Simulation summary

NbAlCo₂ [I4̄m2] by MACE-MPA-0 (machine-learned potential) -> energy of mixing from NbAl3 and NbCo3 in the I4/mmm structure -31.29 meV/atom